GGA-PBE predicts that BaSrZrNbO6 (P4mm, No. 99) (+1.2% equibiaxial strain in (100)) has an average DOS within approximately ±0.2 eV of the Fermi level of 0.241 states/eV per atom, an elastic strain energy of 3.878 meV per atom and a mean biaxial stress (tension positive) of 3.829 GPa. WC gives the tantalum tungsten carbide Ta3W2C5 (R-3m, No. 166) (pressure: 2 GPa) (remark: doubtful) an average DOS within approximately ±0.2 eV of the Fermi level of 0.325 states/eV per atom. LDA gives the tantalum molybdenum sulfide TaMoS4 (P-6m2, No. 187) ((0001) plane strained biaxially by -3.6%, remaining dimensions unchanged) an average DOS within approximately ±0.2 eV of the Fermi level of 0.395 states/eV per atom. GGA-PBEsol predicts that the Cu-Al compound CuAl4 (Ccce, No. 68) has an average DOS within approximately ±0.2 eV of the Fermi level of 0.332 states/eV per atom. LDA predicts that RuPdNi2Si4 (Pm) has an average DOS within approximately ±0.2 eV of the Fermi level of 0.214 states/eV per atom. GGA-PBE predicts that RuPdNi2Ge4 (Pm) (-1.5% biaxial strain in the (001) plane) has an average DOS within approximately ±0.2 eV of the Fermi level of 0.321 states/eV per atom, an elastic strain energy of 4.158 meV per atom and a mean biaxial stress (tension positive) of -3.071 GPa. r²SCAN predicts that the vanadium ruthenium nickel silicide VRu2NiSi4 (Pm, No. 6) (remark: doubtful: the average over energy may be far from the value at the Fermi level itself, and can even change the other way) has an average DOS within approximately ±0.2 eV of the Fermi level of 0.600 states/eV per atom. r²SCAN predicts that Ti3MoCN (Imm2, No. 44) (+3% strain along the [010] axis, no transverse cell relaxation) has an average DOS within approximately ±0.2 eV of the Fermi level of 0.431 states/eV per atom, an elastic strain energy of 12.39 meV per atom and a uniaxial tensile stress (negative in compression) of 9.927 GPa. r²SCAN gives the titanium niobium vanadium silicide Ti2NbVSi4 (Pmmm, No. 47) an average DOS within approximately ±0.2 eV of the Fermi level of 0.534 states/eV per atom. PBE+D3(BJ) predicts that Re2SSe3 (P3m1, No. 156) has an average DOS within approximately ±0.2 eV of the Fermi level of 0.703 states/eV per atom, a Hill shear modulus of 32.99 GPa, an isotropic Young's modulus in the Voigt–Reuss–Hill (VRH) scheme of 80.29 GPa, an elastic stiffness coefficient c11 of 120.2 GPa, an elastic stiffness coefficient c12 of -9.41 GPa and an elastic stiffness coefficient c13 of 33.92 GPa. GGA-PBE predicts that the Hf-Pt-Mg compound Hf4PtMg (C2/m, No. 12) has an average DOS within approximately ±0.2 eV of the Fermi level of 0.658 states/eV per atom. LDA gives the V-Fe-Co compound V3Fe3Co2 (P-4m2, No. 115) ((001) plane strained biaxially by +1%, remaining dimensions unchanged) an average DOS within approximately ±0.2 eV of the Fermi level of 1.084 states/eV per atom, a near-E_F spin polarization of -8.06 %, a largest local magnetic moment (spin contribution) of 2.074 μB, an elastic strain energy of 3.371 meV per atom and a mean biaxial stress (tension positive) of 5.045 GPa. revTPSS predicts that KSrNbTaO6 (F-43m) has an average DOS within approximately ±0.2 eV of the Fermi level of 0.170 states/eV per atom. PBE+U gives the lead iron tin oxide PbFe2SnO6 (Fm-3m, No. 225) an average DOS within approximately ±0.2 eV of the Fermi level of 0.280 states/eV per atom, a near-E_F spin polarization of 61.49 % and a largest local magnetic moment (spin contribution) of 3.816 μB. GGA-PBEsol gives the Ir-Ag compound IrAg3 (Cmmm, No. 65) (pressure: 4 GPa) an average DOS within approximately ±0.2 eV of the Fermi level of 0.578 states/eV per atom and an average band velocity magnitude at E_F of 5.518 10⁵ m/s. PW91 predicts that the hafnium vanadium tungsten nitride HfV2WN2 (P4mm, No. 99) has an average DOS within approximately ±0.2 eV of the Fermi level of 0.560 states/eV per atom. r²SCAN predicts that the Sc-Y-Li compound ScY6Li (P-6m2, No. 187) has an average DOS within approximately ±0.2 eV of the Fermi level of 1.756 states/eV per atom. GGA-PBEsol gives Li2AgHF2 (P-3m1, No. 164) (-0.75% equibiaxial strain in (0001)) (remark: doubtful) an average DOS within approximately ±0.2 eV of the Fermi level of 0.086 states/eV per atom. rSCAN predicts that NiSi (nickel monosilicide) (Cmmm, No. 65) (lattice parameters set to TiSi values) has an average DOS within approximately ±0.2 eV of the Fermi level of 0.665 states/eV per atom and a largest local magnetic moment (spin contribution) of 0.001 μB. LDA gives TiTaSiGe (Cm, No. 8) an average DOS within approximately ±0.2 eV of the Fermi level of 0.508 states/eV per atom and an average band velocity magnitude at E_F of 4.346 10⁵ m/s. LDA (VWN) predicts that B2 MgLa (Pm-3m) has an average DOS within approximately ±0.2 eV of the Fermi level of 1.019 states/eV per atom and an average band velocity magnitude at E_F of 3.731 10⁵ m/s. optB88-vdW predicts that La2TiFeO6 (P4/mmm) has an average DOS within approximately ±0.2 eV of the Fermi level of 0.324 states/eV per atom, a near-E_F spin polarization of -41.88 % and a largest local magnetic moment (spin contribution) of 2.888 μB. LDA (VWN) predicts that the Ti-Nb compound Ti7Nb (Im-3m, No. 229) has an average DOS within approximately ±0.2 eV of the Fermi level of 2.157 states/eV per atom. GGA-PBEsol predicts that PdCo3 (Pm-3m) has an average DOS within approximately ±0.2 eV of the Fermi level of 1.134 states/eV per atom, an average band velocity magnitude at E_F of 3.204 10⁵ m/s, a near-E_F spin polarization of -73.52 %, a Hill shear modulus of 108.4 GPa, an isotropic Young's modulus in the Voigt–Reuss–Hill (VRH) scheme of 279.3 GPa and an elastic stiffness coefficient c11 of 309.1 GPa.